First-principles data

Ga3AlO6 (space group R-3) | GFN1-xTB (tight binding) | total-energy difference E − E(ordered R3): 6.951 meV/atom
ordered Na₀.₅Li₀.₅NiO₂ (space group C2/m), -2% equibiaxial strain in (001) | PET-OMat-S (machine-learned potential) | energy relative to the unstrained structure: 6.351 meV/atom | mean in-plane stress σ∥ (positive = tensile): -5.580 GPa